Simulation summary

Q: What does r2SCAN give for Bi2Tc10Ti12Ba (space group P4/mmm) (rich: Ba)?
A: The surface energy of the lowest termination of the easiest face at the Ba-rich limit is 0.62 J/m².